DFT results

With rev-vdW-DF2, we obtain for a neutral Vac(Te) center (next to 3 Mo) in hexagonal WMoTe4 (P-6m2) (24-atom cell, from the pure elements) (remark: doubtful) a formation energy E_f of 2.9 eV. With PBE, we obtain for a neutral Vac(Cd) center in trigonal CdHgSSe (P3m1) (36-atom cell, from the pure elements) a formation energy E_f of 3.1 eV. With SevenNet-l3i5+D3(BJ) (machine-learned potential), we obtain for a neutral Vac(Ga) center in cubic GaP (32-atom cell, Ga-rich) a formation energy E_f of 3.0 eV. With PBEsol, we obtain for a neutral Co(Ni) center in rhombohedral Ru2CoNiAl4 (R-3m) (32-atom cell, from the pure elements) a formation energy E_f of 0.3 eV. With PBE, we obtain for a neutral Vac(Si) center (site 2 of 5) in monoclinic GeSi5N8 (Pm) (28-atom cell, from the pure elements) (remark: doubtful: the run may have ended in a false, metastable or unconverged electronic or spin state) a formation energy E_f of 11.3 eV. Calculations on a neutral Sn(Pb) center in rhombohedral SnPbSSe (R3m) (28-atom cell, from the pure elements) with LDA (remark: doubtful: it includes the strain energy of another functional's geometry) yield a formation energy E_f of 0.2 eV. Calculations on a neutral Vac(Ge) center (site 3 of 4) in monoclinic Ge7Si3 (Cm) (30-atom cell, Ge-rich) with PBEsol (remark: doubtful) yield a formation energy E_f of 2.7 eV. Calculations on a neutral Vac(N) center in trigonal Ga2NAs (P3m1) (36-atom cell, from the pure elements) with PBE yield a formation energy E_f of 0.1 eV. With MACE-MPA-0+D3(BJ) (machine-learned potential), we obtain for a neutral Vac(I) center (site 1 of 2) in beta-BiI (C2/m) (24-atom cell, Bi-rich) a formation energy E_f of 1.0 eV. Calculations on a neutral Vac(Cu) center in tetragonal IrCuAl4 (I422) (24-atom cell, from the pure elements) with r2SCAN yield a formation energy E_f of 1.1 eV. With r2SCAN, we obtain for a neutral Vac(Se) center in chalcopyrite CuAlSe2 (32-atom cell, from the pure elements) (remark: doubtful: it includes the strain energy of another functional's geometry) a formation energy E_f of 3.7 eV. With PBEsol, we obtain for a neutral Hf vacancy (7-fold site) in a sheet of Hf2Te3S3 (under +1% of biaxial strain in its plane, 32-atom cell, from the pure elements) a formation energy E_f of 4.4 eV. Calculations on a neutral N(i) center in rhombohedral Sc4InN5 (R-3m) (30-atom cell, from the pure elements) with vdW-DF-C09 (remark: doubtful: it includes the strain energy of another functional's geometry) yield a formation energy E_f of 2.9 eV. Calculations on a neutral Vac(Ta) center in orthorhombic TaB (Cmcm) (28-atom cell, Ta-rich) with SevenNet-0 (machine-learned potential) yield a formation energy E_f of 3.5 eV. Calculations on a neutral Al(i) center in trigonal Ga2AlAs2Sb (P3m1) (24-atom cell, from the pure elements) with PBE (remark: doubtful) yield a formation energy E_f of 2.0 eV. Calculations on a neutral Vac(In) center in rhombohedral InGaAsSb (R3m) (28-atom cell, from the pure elements) with PBEsol yield a formation energy E_f of 3.0 eV. Calculations on a neutral Va(Nb) center in hexagonal VNbSe4 (P-6m2) (24-atom cell, from the pure elements) with MACE-MPA-0 (machine-learned potential) (remark: doubtful: it includes the strain energy of another functional's geometry) yield a formation energy E_f of 4.0 eV. Calculations on a neutral Mo-on-W antisite (next to 4 S and 2 Se) in WMoS2Se2 (Pm) (24-atom cell, from the pure elements) with PBE (remark: doubtful: it includes the strain energy of another functional's geometry) yield a formation energy E_f of -0.3 eV. Calculations on a neutral Vac(Ba) center in C15 Laves phase BaPd2 (Fd-3m) (24-atom cell, Pd-rich) with r2SCAN yield a formation energy E_f of -0.3 eV. Calculations on a neutral Vac(O) center (4-fold site) in baddeleyite (ZrO2) (24-atom cell, Zr-rich) with MACE-MPA-0 (machine-learned potential) yield a formation energy E_f of 0.8 eV. With PET-OMat-S (machine-learned potential), we obtain for a neutral Vac(Al) center in rhombohedral ScAlCTe (R3m) (28-atom cell, from the pure elements) a formation energy E_f of 3.1 eV. Calculations on a neutral Vac(Pb) center (site 1 of 3) in triclinic Pb5CdTe6 (P-1) (24-atom cell, from the pure elements) with optB88-vdW (remark: doubtful: it includes the strain energy of another functional's geometry) yield a formation energy E_f of 2.1 eV. Calculations on a neutral Vac(Ru) center in rutile-type RuO2 (24-atom cell, Ru-rich) with optB88-vdW (remark: doubtful: it includes the strain energy of another functional's geometry) yield a formation energy E_f of 3.4 eV. With r²SCAN+D3(BJ), we obtain for a neutral As(Sb) center in trigonal In4PAs2Sb (P3m1) (32-atom cell, from the pure elements) (remark: doubtful: it includes the strain energy of another functional's geometry) a formation energy E_f of -0.4 eV.